Computed values

Q: What does PET-OMAD-S (machine-learned potential) give for GeHfCSn in No. 160 (remark: doubtful: it includes the strain energy of another functional's geometry)?
A: The formation enthalpy is 0.21 eV/atom.

Task: estimate the r2SCAN result for Hf₂ZrC₃ in No. 139 (remark: without LO-TO splitting).
Answer: highest Γ-point phonon frequency 623 cm⁻¹

Q: What does SevenNet-0 (machine-learned potential) give for RuPdPtNi in No. 47?
A: The bulk modulus is 223 GPa.

Task: estimate the PBEsol result for BaSrRu₂O₆ in No. 38.
Answer: cell length a 7.448 Å, b-axis lattice constant 3.242 Å, c lattice constant 10.31 Å, crystal density 6.979 g/cm^3 and mean nearest-neighbour distance 2.105 Å

Measurements on unstrained BaZrO3 (cubic perovskite, Pm-3m) find a band gap of 5.3 eV.
Task: estimate the RPBE result for cubic perovskite barium zirconate (ε_biax = -1.5% in the (001) plane).
Answer: calculated bandgap 3.18 eV

Task: estimate the PBE result for CoAuCu2Sn4 in P3m1.
Answer: mean density of states in a window of roughly ±0.2 eV centred on E_F 0.439 states/eV per atom

Task: estimate the PBEsol result for ordered Hf₀.₅Ti₀.₅N in No. 123 (ε_biax = +3% in the (001) plane) (remark: without LO-TO splitting).
Answer: highest Γ-point phonon frequency 597 cm⁻¹

Task: estimate the rSCAN result for ordered Hf₀.₅Ti₀.₅Se₂ in No. 14 (under 6 GPa pressure) (remark: doubtful: it includes the strain energy of another functional's geometry).
Answer: enthalpy relative to the R3̄m phase -208.3 meV per atom